Simulation summary

With GGA-PBEsol, we obtain for the MoNbP₃Ta(010) surface (Amm2) (film 9.8 angstroms in thickness) (remark: doubtful: the cells may differ in a second way, such as a distortion that only some of them made, so their differences needn't come from the stated change) a surface energy of 2.67 J/m².
Calculations on the neutral gallium vacancy in BGa₂Ru₂Y (P4/mmm) (24-atom simulation cell) with PBEsol+DMFT yield a largest lasting moment of a d shell in the paramagnet of 0.084 μB and a largest instantaneous moment of a d shell of 1.479 μB.